First-principles data

r²SCAN+U run on MnFe4F15 (manganese iron fluoride) [C2] finished: volumetric mass density = 3.71 g/cm³, energy relative to competing phases = 10 meV per atom
r2SCAN run on Ba4Mn3O9 (barium manganese oxide) [Imm2] finished: volumetric mass density = 6.03 g/cm³, energy relative to competing phases = 31 meV per atom, E_coh = 5.32 eV/atom
rev-vdW-DF2 run on SrGe2Br6 [R3] finished: volumetric mass density = 3.96 g/cm³
r2SCAN run on CeRu4Si4 (cerium ruthenium silicide) [I4/mmm] finished: volumetric mass density = 8.15 g/cm³, energy relative to competing phases = -8 meV per atom, E_coh = 6.14 eV/atom, DOS at the Fermi level = 0.49 per eV per atom
r²SCAN+rVV10 run on Cs2HgFe(CN)6 [Fm-3m], no spin finished: volumetric mass density = 3.61 g/cm³, E_coh = 5.18 eV/atom
r2SCAN run on Y2CuSi3 (yttrium copper silicide) [Pmm2] finished: volumetric mass density = 4.82 g/cm³, E_coh = 5.12 eV/atom, DOS at the Fermi level = 0.39 per eV per atom
r²SCAN+rVV10 run on Rb2GeTeO6 [P-31c] finished: volumetric mass density = 5.12 g/cm³, energy relative to competing phases = 20 meV per atom, E_coh = 4.20 eV/atom
r2SCAN run on rhombohedral NiSe finished: volumetric mass density = 7.15 g/cm³, energy relative to competing phases = 13 meV per atom, E_coh = 3.93 eV/atom, DOS at the Fermi level = 0.39 per eV per atom; vs measured: density 7.114 g/cm³ (γ, millerite type, powder, X-ray); NiSe (phase not stated): cohesive energy 728 kJ/mol, or 3.77 eV per atom (heats of formation)
r2SCAN run on IO2 [P21/c] finished: volumetric mass density = 5.27 g/cm³, energy relative to competing phases = 20 meV per atom, E_coh = 2.50 eV/atom; vs measured: density 4.97 g/cm³
r2SCAN run on Th-Ni-Cu compound ThNiCu [P63/mmc] finished: volumetric mass density = 10.51 g/cm³, energy relative to competing phases = 16 meV per atom, E_coh = 5.12 eV/atom, DOS at the Fermi level = 0.63 per eV per atom
r2SCAN run on Gd-Ag-In compound GdAg2In [Fm-3m] finished: volumetric mass density = 9.47 g/cm³, energy relative to competing phases = -17 meV per atom, E_coh = 3.42 eV/atom, DOS at the Fermi level = 0.33 per eV per atom
r²SCAN+D4 run on RhO2H [Pmn21] finished: volumetric mass density = 6.91 g/cm³
r²SCAN+rVV10 run on Bi4MgTe7 (bismuth magnesium telluride) [P-3m1] finished: volumetric mass density = 7.22 g/cm³, energy relative to competing phases = 4 meV per atom, E_coh = 2.85 eV/atom
r2SCAN run on PdI2Br [C2] finished: volumetric mass density = 5.64 g/cm³, energy relative to competing phases = 26 meV per atom, E_coh = 2.24 eV/atom
PBE run on ScIrSi (scandium iridium silicide) [P213] finished: volumetric mass density = 7.97 g/cm³, energy relative to competing phases = 306 meV per atom, E_coh = 6.18 eV/atom, DOS at the Fermi level = 0.30 per eV per atom
r2SCAN run on Y2ThSi3 (yttrium thorium silicide) [Cmcm] finished: volumetric mass density = 6.01 g/cm³, energy relative to competing phases = 30 meV per atom, E_coh = 5.51 eV/atom, DOS at the Fermi level = 0.54 per eV per atom
PBEsol run on Na2CdO2 [C2/c] finished: volumetric mass density = 4.22 g/cm³
r²SCAN+rVV10 run on LuBi3O4Se2 [Cm] finished: volumetric mass density = 9.56 g/cm³, energy relative to competing phases = 60 meV per atom, E_coh = 4.57 eV/atom
r2SCAN run on NiBeB (nickel beryllium boride) [Pnma] finished: volumetric mass density = 5.63 g/cm³, E_coh = 5.03 eV/atom, DOS at the Fermi level = 0.39 per eV per atom
r²SCAN+U run on double perovskite WNiCa2O6 finished: volumetric mass density = 6.05 g/cm³
r²SCAN+rVV10 run on Hf3TeSe2S3 [Cm] finished: volumetric mass density = 6.53 g/cm³, energy relative to competing phases = 18 meV per atom, E_coh = 5.70 eV/atom
r²SCAN+rVV10 run on PtGeTe [P213] finished: volumetric mass density = 10.65 g/cm³, energy relative to competing phases = 24 meV per atom, E_coh = 4.71 eV/atom
r2SCAN run on Hf2SnO6 [Cmmm] finished: volumetric mass density = 8.49 g/cm³, energy relative to competing phases = 30 meV per atom, E_coh = 6.80 eV/atom
r2SCAN run on NaGa2H7 [Pc] finished: volumetric mass density = 1.88 g/cm³, E_coh = 2.36 eV/atom
r2SCAN run on Na-Au compound NaAu [P63/mmc] finished: volumetric mass density = 8.60 g/cm³, E_coh = 2.60 eV/atom, DOS at the Fermi level = 0.265 per eV per atom
r²SCAN+rVV10 run on RbLi2As (rubidium lithium arsenide) [Pmmn] finished: volumetric mass density = 2.94 g/cm³, energy relative to competing phases = -12 meV per atom, E_coh = 2.49 eV/atom
r2SCAN run on NiTe2 (nickel telluride) [Pa-3] finished: volumetric mass density = 7.70 g/cm³, energy relative to competing phases = 63 meV per atom, E_coh = 3.23 eV/atom, DOS at the Fermi level = 0.16 per eV per atom; vs measured: NiTe2 (hexagonal, P-3m1): density 7.575 g/cm³ (300 K)
r²SCAN+U+rVV10 run on WLiN2Cl4 [I-4] finished: volumetric mass density = 3.60 g/cm³, energy relative to competing phases = 110 meV per atom
r²SCAN+rVV10 run on KLi2Be3P3 (potassium lithium beryllium phosphide) [P63/mmc] finished: volumetric mass density = 2.00 g/cm³, energy relative to competing phases = 30 meV per atom, E_coh = 3.55 eV/atom
r²SCAN+U run on NaNiF3 [Pm-3m] finished: volumetric mass density = 3.77 g/cm³, energy relative to competing phases = 69 meV per atom
r2SCAN run on Os3Mn3SiAs2 [P-62m] finished: volumetric mass density = 11.65 g/cm³, energy relative to competing phases = 61 meV per atom, E_coh = 5.22 eV/atom, DOS at the Fermi level = 0.09 per eV per atom
r²SCAN+U run on FeCl2 (iron chloride) [I-42d] finished: volumetric mass density = 2.60 g/cm³, energy relative to competing phases = 74 meV per atom; vs measured: FeCl2 (CdCl2 type, R-3m): density 3.16 g/cm³ (artificial material)